First-principles data

ordered Ba$_{1.5}$Sr$_{1.5}$Pd$_2$ in Amm2 by DFT-r2SCAN -> Ba 5d partial density of states at the Fermi level per eV per Ba atom 0.36, Sr 4d partial density of states at the Fermi level per eV per Sr atom 0.25, Pd 4d partial density of states at the Fermi level per eV per Pd atom 0.057
PdCu$_6$Zn$_2$ in C2/m by DFT-r2SCAN -> Pd 4d partial density of states at the Fermi level per eV per Pd atom 0.20, Cu 3d partial density of states at the Fermi level per eV per Cu atom 0.092, Zn 3d partial density of states at the Fermi level per eV per Zn atom 0.008
NiAuZn$_2$ in I4/mmm by DFT-r2SCAN -> Ni 3d partial density of states at the Fermi level per eV per Ni atom 0.50, Au 5d partial density of states at the Fermi level per eV per Au atom 0.074, Zn 3d partial density of states at the Fermi level per eV per Zn atom 0.006
DyPdTl in P-62m by DFT-r2SCAN -> Dy 5d partial density of states at the Fermi level per eV per Dy atom 1.01, Pd 4d partial density of states at the Fermi level per eV per Pd atom 0.19, Tl 6s partial density of states at the Fermi level per eV per Tl atom 0.028, Tl 6p partial density of states at the Fermi level per eV per Tl atom 0.84